Computed values

crystal  symmetry  case  method  remark  result
Ba₂Cu  #164  -  r2SCAN  -  electrical resistivity at 300 K 48.6 uOhm cm
TiIrCu₂  #129  -  HSE06  -  density of states within about 0.2 eV of the Fermi energy 0.447 states/eV per atom
Cu₃PSe₄ (copper selenophosphate)  #121  -  optPBE-vdW  -  stiffness matrix element C44 34.10 GPa; ν_VRH 0.324; polycrystalline longitudinal elastic wave velocity v_l 4.233 km s⁻¹; aggregate shear-wave velocity V_S 2.162 km s⁻¹; Debye temperature Θ_D from the average sound velocity 258.7 K
TiNi₃Al₂  #123  -  r2SCAN  -  atomic volume 12.3 A^3/atom
VIrGe  #216  -  PBEsol  -  heat of formation -0.45 eV atom⁻¹
V₃TaRu₂  #123  -  LDA  -  heat of formation -0.18 eV atom⁻¹
ordered Cd₀.₂₅Mg₀.₇₅O  #166  -  PBEsol  -  calculated direct band gap 2.389 eV
HfGeS  P4/nmm  -  LAK  -  calculated E_g 0.00 eV
ZnSiAs₂ (zinc silicon arsenide)  #160  at a pressure of 3 GPa  HSE06  -  min. optical phonon freq. at Γ (imag. as negative) 62.52 1/cm
V₂W₂CN  #119  -  TPSS  doubtful: it includes the strain energy of another functional's geometry  heat of formation -0.38 eV atom⁻¹
ScZrAg4Ga2  P-6m2  on the lattice of ScZrPd4Ga2  PBEsol  -  density of states within about 0.2 eV of the Fermi energy 0.466 states/eV per atom
Ta2CdCl6  C2/m  -  r2SCAN+D3(BJ)  -  Hill shear modulus 11.58 GPa; VRH-averaged elastic modulus E 30.03 GPa; ν_VRH 0.296